A H_i^{0} center in Al2AsSb in P-4m2, tetragonal (32 atoms per supercell, pure elements as reference) was studied in PBE+D3(BJ) (remark: doubtful: it includes the strain energy of another functional's geometry), where its E_f equals 1.69 eV.
Within PBE, a V_Ti^{0} center in Ti4H5 in P-42m, tetragonal (36-atom supercell, H-rich conditions) is found to have an E_f of 1.56 eV.
A 2D slab of HfTiGe2Te8 in Cm, monoclinic (2 monolayers) was studied in rVV10, where its nearest-neighbor distance averaged over all atoms equals 2.768 Å, its thickness between the outermost atoms equals 15.47 Å and its mean interlayer distance equals 8.114 Å.
YSc3In2N6(100) surface in C2/m, monoclinic (9.8 Å slab) was studied in LDA, where its work function equals 4.21 eV.
Within PBE, the (11-20) surface of Cd2Mn3Te5 in R3m (4.5 Å film) (remark: not the ground state) is found to have a CBM depth below vacuum of 4.08 eV.
Pd2Pt2Si3Ge in Pm was studied in PBEsol, where its average volume per atom equals 15.0 Å³ per atom.
Within LAK, ZrTiNi8As4 in Cmmm, orthorhombic is found to have a DOS within ~0.4 eV of EF of 0.716 states/eV per atom.
A (10-10) film of Sr2MgH6 (about 9 Å thick (on the ordered crystal's own axes)) was studied in HSE06@PBE, where its CBM depth below vacuum equals 1.05 eV.
Within SCAN, a Cd_Te^{0} center in Cd4S2SeTe in Pm, monoclinic (32 atoms per supercell, pure elements as reference) (remark: doubtful: it includes the strain energy of another functional's geometry) is found to have an E_f of 2.55 eV.
orthorhombic Ag2SO4(010) surface in Fddd, orthorhombic (11.3 Å slab) was studied in LDA, where its computed direct band gap equals 1.395 eV.
Ti4Ge2Ni5Si in C2, monoclinic was studied in PBEsol, where its ΔEf equals -0.45 eV per atom.
A V_Ga^{0} center (3-fold site) in Ga3AsN2 in Cmc2_1, orthorhombic (36 atoms per supercell, pure elements as reference) was studied in SevenNet-l3i5 (machine-learned potential), where its E_f equals 1.23 eV.
β-Si3N4(0001) surface in P6_3/m, hexagonal (4.4 Å slab) was studied in LDA, where its computed energy gap equals 1.30 eV. As measured, bulk Si3N4 (amorphous) has a band gap of 5.0 eV (298 K).
Within PBEsol, SnGe3(11-20) surface in R3m, rhombohedral (H-terminated 8.3 Å slab) is found to have a nucleus-to-nucleus film thickness excluding hydrogen atoms of 6.418 Å and a minimum pair distance r_min (H atoms omitted) of 2.447 Å.
Within PBEsol, ferroelectric LiTaO3(11-20) surface (10.3 Å slab) is found to have an IP of 6.80 eV.
Cs3Cd2PbF9 in P-3m1, trigonal was studied in PBEsol, where its average volume per atom equals 19.2 Å³ per atom.